Computed values

Task: estimate the r²SCAN result for Ag2IrLa5 (space group Pbam, no. 55).
Answer: ε″ (interband, 3 eV) 9.1 and ε″ (interband, 5 eV) 6.1

Q: What does r²SCAN+rVV10 give for Hf4LaSe8 (space group R-3m, no. 166)?
A: The ε″ (interband, 3 eV) is 4.6 and the ε″ (interband, 5 eV) is 6.7.

Q: What does r²SCAN give for NbNi6V (space group Pmm2, no. 25)?
A: The ε″ (interband, 3 eV) is 25 and the ε″ (interband, 5 eV) is 8.3.

Task: estimate the r²SCAN result for Au2NbZn (space group P4/mmm, no. 123).
Answer: ε″ (interband, 0.5 eV) 48, ε″ (interband, 0.75 eV) 37, ε″ (interband, 1 eV) 24, ε″ (interband, 1.25 eV) 17, ε″ (interband, 1.5 eV) 12 and ε″ (interband, 2 eV) 13

Q: What does r²SCAN give for BiTi2 (space group I4/mmm, no. 139)?
A: The ε″ (interband, 0.5 eV) is 26, the ε″ (interband, 0.75 eV) is 29, the ε″ (interband, 1 eV) is 35, the ε″ (interband, 1.25 eV) is 28, the ε″ (interband, 1.5 eV) is 27 and the ε″ (interband, 2 eV) is 28.

Q: What does r²SCAN give for YNi2Zn (space group P63/mmc)?
A: The ε″ (interband, 0.5 eV) is 107, the ε″ (interband, 0.75 eV) is 48, the ε″ (interband, 1 eV) is 24, the ε″ (interband, 1.25 eV) is 19, the ε″ (interband, 1.5 eV) is 18 and the ε″ (interband, 2 eV) is 18.

Task: estimate the r²SCAN result for CuAu4 (space group I4/mmm).
Answer: ε″ (interband, 0.5 eV) 18, ε″ (interband, 0.75 eV) 7.7, ε″ (interband, 1 eV) 2.9, ε″ (interband, 1.25 eV) 1.5, ε″ (interband, 1.5 eV) 0.89 and ε″ (interband, 2 eV) 4.4

Task: estimate the r²SCAN result for BCFeZr (space group P4/nmm, no. 129).
Answer: ε″ (interband, 3 eV) 12 and ε″ (interband, 5 eV) 9.7

Task: estimate the r²SCAN result for IrPdZr3 (space group Cmcm, no. 63).
Answer: ε″ (interband, 3 eV) 12 and ε″ (interband, 5 eV) 12

Task: estimate the r²SCAN result for BaP2Pd2Y (space group P-3m1, no. 164).
Answer: ε″ (interband, 3 eV) 4.9 and ε″ (interband, 5 eV) 6.2

Q: What does r²SCAN+rVV10 give for Nb2CS2 (space group R-3m)?
A: The ε″ (interband, 0.5 eV) is 47, the ε″ (interband, 0.75 eV) is 21, the ε″ (interband, 1 eV) is 6.6, the ε″ (interband, 1.25 eV) is 4.5, the ε″ (interband, 1.5 eV) is 4.0 and the ε″ (interband, 2 eV) is 5.6.

Task: estimate the r²SCAN result for Nb4SnC2Te (space group P-6m2).
Answer: ε″ (interband, 0.5 eV) 58, ε″ (interband, 0.75 eV) 33, ε″ (interband, 1 eV) 46, ε″ (interband, 1.25 eV) 34, ε″ (interband, 1.5 eV) 28 and ε″ (interband, 2 eV) 20

Task: estimate the r²SCAN result for GeHfTi (space group P-62m, no. 189).
Answer: ε″ (interband, 3 eV) 13 and ε″ (interband, 5 eV) 9.7

Task: estimate the r²SCAN result for CInMgY2 (space group P4/mmm, no. 123).
Answer: ε″ (interband, 3 eV) 13 and ε″ (interband, 5 eV) 6.1

Task: estimate the r²SCAN result for B2Pt8Zn (space group C2/m, no. 12).
Answer: ε″ (interband, 3 eV) 12 and ε″ (interband, 5 eV) 9.0

Q: What does r²SCAN give for AuMg5 (space group Cmmm, no. 65)?
A: The ε″ (interband, 0.5 eV) is 84, the ε″ (interband, 0.75 eV) is 71, the ε″ (interband, 1 eV) is 41, the ε″ (interband, 1.25 eV) is 31, the ε″ (interband, 1.5 eV) is 32 and the ε″ (interband, 2 eV) is 20.